{"compound": "La2Mn2O3Te2", "space_group": "I4/mmm", "system": "constrained to the La2Mn2O3Se2 lattice", "method": "r2SCAN", "magnetic moment [μB/atom]": 0.00}
{"compound": "cubic MgTi2O4", "system": "under uniaxial strain of +2% in the [001] direction", "method": "HSE06", "density of states within about 0.4 eV of the Fermi level [states/eV per atom]": 0.338, "energy relative to the unstrained cell [meV/atom]": 1.876, "uniaxial stress, positive in tension [GPa]": 2.893}
{"compound": "Cd2Cu4S3Se3", "space_group": "P3m1", "method": "PBEsol", "formation energy [eV/atom]": -0.23}
{"compound": "Hf3SnO8", "space_group": "I-42m", "method": "r2SCAN", "lowest optical phonon at the zone centre (negative if imaginary) [cm⁻¹]": 42.11}
{"compound": "InAlGa2TeSe3", "space_group": "Cm", "system": "(100) biaxial strain, ε = +0.8%", "method": "r2SCAN+D3(BJ)", "calculated smallest direct gap [eV]": 0.997}
{"compound": "BeHgS2", "space_group": "R3m", "method": "r2SCAN", "volume [Å³/atom]": 19.6}
{"compound": "In3Al2SbTe6", "space_group": "C2/m", "method": "r2SCAN+SOC", "density of states within about 0.4 eV of the Fermi level [states/eV per atom]": 0.241}
{"compound": "HfCoGe2", "space_group": "P4/nmm", "system": "(110) biaxial strain, ε = +1.5%", "method": "HSE06", "remark": "without LO-TO splitting", "highest zone-center phonon [cm-1]": 321}